DFT results

Formula, Space group, System, Functional, Remark, Result
monoclinic Ag5NiSn2, Pm, +1% equibiaxial strain in (100), rSCAN, -, N(E) within ~0.2 eV of EF 0.363 states/eV per atom
Ag2PdSn, Pm, -3% uniaxial strain along [001], revPBE, -, N(E) within ~0.2 eV of EF 0.343 states/eV per atom
trigonal HfTe2, P-3m1, uniaxial strain ε = -1.2% along [0001], rev-vdW-DF2, -, "N(E) within ~0.2 eV of EF 0.243 states/eV per atom; Fermi velocity averaged over the Fermi surface 4.135 10⁵ m/s; E_strained − E_unstrained 0.466 meV/atom; uniaxial stress (+ tensile, − compressive) -0.431 GPa"
InGaBi2, P-4m2, -, PBE+SOC, doubtful, N(E) within ~0.2 eV of EF 0.124 states/eV per atom
zinc-blende WN, -, -, PW91, -, N(E) within ~0.2 eV of EF 0.921 states/eV per atom; Fermi velocity averaged over the Fermi surface 4.799 10⁵ m/s
trigonal GeSi3C3Sn, P3m1, under an applied pressure of 3 GPa, DFT (PBEsol), -, N(E) within ~0.2 eV of EF 0.175 states/eV per atom
hexagonal HfWN2, P-6m2, uniaxial strain ε = +1.5% along [1-100], DFT (r2SCAN), -, "N(E) within ~0.2 eV of EF 0.309 states/eV per atom; E_strained − E_unstrained 1.708 meV/atom; uniaxial stress (+ tensile, − compressive) 3.251 GPa"
rhombohedral Ta3W2C3Si2, R3m, -, DFT (r2SCAN), -, N(E) within ~0.2 eV of EF 0.601 states/eV per atom
LaYSb2, P4/mmm, -, vdW-DF-cx, -, N(E) within ~0.2 eV of EF 0.124 states/eV per atom
trigonal NiAu2InSn, P3m1, under an applied pressure of 4.5 GPa, LAK, -, N(E) within ~0.2 eV of EF 0.370 states/eV per atom
V2O5, I4/mmm, on the lattice of Ta2O5, DFT (r2SCAN), -, N(E) within ~0.2 eV of EF 0.271 states/eV per atom; largest atomic spin magnetic moment 0.577 μB
SrCuZnGe2, I-4m2, "+1.5% biaxial strain in the (001) plane, other dimensions held", DFT (PBEsol), -, N(E) within ~0.2 eV of EF 0.247 states/eV per atom; E_strained − E_unstrained 3.147 meV/atom
Ti2CS2, I4/mmm, +3.38% shear strain between [110] and [001], r2SCAN+rVV10, -, N(E) within ~0.2 eV of EF 0.239 states/eV per atom; E_strained − E_unstrained 0.865 meV/atom; τ 0.465 GPa
tetragonal Zr2In3Al3, P-4m2, -, DFT (PBE), -, N(E) within ~0.2 eV of EF 0.523 states/eV per atom
hexagonal LiIn3, P63/mmc, -, DFT (PBE), doubtful, N(E) within ~0.2 eV of EF 0.369 states/eV per atom
tetragonal RbCuCrN2, P-4m2, -, DFT (r2SCAN), -, N(E) within ~0.2 eV of EF 0.297 states/eV per atom; near-EF spin polarization 100 %; largest atomic spin magnetic moment 2.407 μB